Simulation summary

Q: What does PBE give for MoMnF6 (R-3)?
A: The largest atomic magnetic moment is 4.15 μB, the saturation magnetisation μ_0M_s is 0.27 T, the Fermi-level spin polarization magnitude is 100 % and the E(lowest non-FM order) − E(FM) is 14 meV per magnetic atom.

Q: What does r2SCAN give for Ir2LaB2 (P4/nmm)?
A: The volume is 15.6 Å^3/atom.